DFT (PBEsol) gives orthorhombic Au<sub>3</sub>Sc in Pmmn, No. 59 a formation energy of -0.7 eV per atom. DFT (PBEsol) predicts that tetragonal Pd<sub>4</sub>La<sub>2</sub>P<sub>3</sub> in I-4m2, No. 119 has a formation energy of -1.2 eV per atom. DFT (PBEsol) gives cubic Cu<sub>4</sub>PtTa in F-43m, No. 216 a formation energy of -0.2 eV per atom. DFT (PBEsol) predicts that trigonal CsGeSbBr<sub>6</sub> in P312, No. 149 has a formation energy of -1.0 eV per atom. r²SCAN+SOC gives monoclinic Ag<sub>2</sub>W<sub>5</sub> in C2/m, No. 12 (remark: doubtful: it includes the strain energy of another functional's geometry) a formation energy of 0.4 eV per atom. DFT (r2SCAN) gives monoclinic AlCu<sub>2</sub>Pt in C2/m, No. 12 a formation energy of -0.4 eV per atom. optB86b-vdW gives tetragonal RhIr<sub>9</sub>Nb<sub>2</sub> in P4/mmm, No. 123 a formation energy of -0.4 eV per atom. r²SCAN+D3(BJ) predicts that monoclinic GaIn<sub>3</sub>Se<sub>3</sub>S in Pm, No. 6 has a formation energy of -0.7 eV per atom. mBEEF gives monoclinic Cd2ZnSeSTe in Cm (remark: doubtful: it includes the strain energy of another functional's geometry) a formation energy of -0.6 eV per atom. r²SCAN+D3(BJ) gives orthorhombic Al<sub>2</sub>In<sub>3</sub>PAs<sub>4</sub> in Imm2, No. 44 a formation energy of -0.5 eV per atom. r²SCAN+SOC predicts that orthorhombic SnInAu<sub>2</sub> in Pmmn, No. 59 (remark: doubtful: it includes the strain energy of another functional's geometry) has a formation energy of -0.2 eV per atom. PET-OMAD-S (machine-learned potential) predicts that tetragonal TaZr<sub>2</sub>Si<sub>2</sub> in P4/mbm, No. 127 has a formation energy of -0.9 eV per atom. SevenNet-0 (machine-learned potential) predicts that PtNiCu3 in Imm2 has a formation energy of -0.1 eV per atom. rVV10 gives monoclinic TiZr<sub>3</sub>S<sub>4</sub>Se<sub>4</sub> in Cm, No. 8 a formation energy of -1.4 eV per atom. hybrid DFT (HSE06) gives Mg3Si2 in P4/mbm (remark: doubtful: it includes the strain energy of another functional's geometry) a formation energy of 0.0 eV per atom. DFT (r2SCAN) gives Y4TaN5 in I4 a formation energy of -1.8 eV per atom.